Q: What does DFT-r2SCAN give for V4Co5RhPt2 in Cm?
A: The cell volume per atom is 12.2 A^3/atom.

Q: What does DFT-r2SCAN give for a lithium substitutional on titanium (LiTi) (6-fold site) in Ti$_3$C$_2$Si MAX phase (16.7% Li-doped)?
A: The lattice constant a is 3.101 Å, the doped-site bond distance d$_{avg}$, averaged over the 6 nearest neighbours is 2.315 Å and the relative change in volume per atom is 2.804 %.